* YCuAl (P-62m): r2SCAN density 5.22 g/cm³, energy above competing phases -49 meV/atom, cohesive energy 4.36 eV/atom, states at Fermi level 0.60 per eV per atom
* Ti4CrGe3 (P-31m): r2SCAN density 6.24 g/cm³, energy above competing phases 23 meV/atom, cohesive energy 4.86 eV/atom, states at Fermi level 0.49 per eV per atom
* CuHg2BSe4 (I-4): r2SCAN+rVV10 density 7.43 g/cm³, energy above competing phases 38 meV/atom, cohesive energy 3.02 eV/atom
* WMn3B4 (Pm): r2SCAN density 8.98 g/cm³, energy above competing phases 16 meV/atom, cohesive energy 5.74 eV/atom, states at Fermi level 0.23 per eV per atom
* gray As (R-3m): optB86b-vdW density 5.68 g/cm³, energy above competing phases 0 meV/atom, states at Fermi level 0.08 per eV per atom [lab value: density 5720 kg/m³ (gray, rhombohedral, 293 K)]
* Mg4ZnSe5 (Cmc21): r2SCAN+rVV10 density 3.66 g/cm³, energy above competing phases 25 meV/atom, cohesive energy 3.56 eV/atom
* Ti4VC5 (I4/mmm): r2SCAN density 5.09 g/cm³, energy above competing phases 21 meV/atom, cohesive energy 7.03 eV/atom, states at Fermi level 0.25 per eV per atom
* MnGaSn (P4/nmm): r2SCAN density 7.12 g/cm³, energy above competing phases 76 meV/atom, cohesive energy 3.19 eV/atom, states at Fermi level 0.44 per eV per atom
* Sc2Zn3Ga3 (Pmmm): MS2 density 6.33 g/cm³, states at Fermi level 0.39 per eV per atom
* ordered Zr1.5Ti0.5Cu (Fd-3m): r2SCAN density 6.86 g/cm³, energy above competing phases 43 meV/atom, cohesive energy 5.01 eV/atom, states at Fermi level 0.81 per eV per atom
* YAl3N4 (Cm): r2SCAN density 3.83 g/cm³, energy above competing phases 275 meV/atom
* La2IrCu3 (R-3m): r2SCAN density 10.04 g/cm³, energy above competing phases 106 meV/atom, cohesive energy 4.72 eV/atom, states at Fermi level 0.66 per eV per atom
* TiFeNi6 (P4/mmm): r2SCAN density 8.50 g/cm³, energy above competing phases 36 meV/atom, cohesive energy 4.92 eV/atom, states at Fermi level 0.59 per eV per atom
* La4Ru (Pnma): r2SCAN+rVV10 density 6.89 g/cm³, energy above competing phases 74 meV/atom, cohesive energy 4.86 eV/atom, states at Fermi level 0.84 per eV per atom
* Ca3TiV12O32 (C2/m): HSE06 density 3.44 g/cm³, energy above competing phases 43 meV/atom
* Pd4Ge (Cmmm): r2SCAN density 10.47 g/cm³, energy above competing phases 29 meV/atom, cohesive energy 4.39 eV/atom, states at Fermi level 0.38 per eV per atom
* rock-salt yttrium monobismuthide: r2SCAN+rVV10 density 7.93 g/cm³, energy above competing phases -269 meV/atom, cohesive energy 4.58 eV/atom, states at Fermi level 0.11 per eV per atom
* Sr2Pt3 (Cmce): r2SCAN density 10.89 g/cm³, energy above competing phases -16 meV/atom, cohesive energy 5.07 eV/atom, states at Fermi level 0.26 per eV per atom
* SrLaScTiO6 (Pc), no spin: r2SCAN density 5.47 g/cm³, cohesive energy 6.79 eV/atom
* NaCr3O8 (C2/m): r2SCAN+U density 3.24 g/cm³, energy above competing phases -22 meV/atom
* strontium tellurate (SrTeO4) (Pbcn): r2SCAN density 5.01 g/cm³, energy above competing phases -112 meV/atom, cohesive energy 4.53 eV/atom
* MoIr5 (Cmmm): r2SCAN density 20.36 g/cm³, energy above competing phases 17 meV/atom, cohesive energy 7.10 eV/atom, states at Fermi level 0.66 per eV per atom
* MgNi2Sn (P63/mmc), no spin: r2SCAN density 7.06 g/cm³, cohesive energy 3.74 eV/atom, states at Fermi level 0.58 per eV per atom
* Fe3Ge (Pm-3m): r2SCAN density 8.11 g/cm³, energy above competing phases -17 meV/atom, cohesive energy 4.54 eV/atom, states at Fermi level 0.35 per eV per atom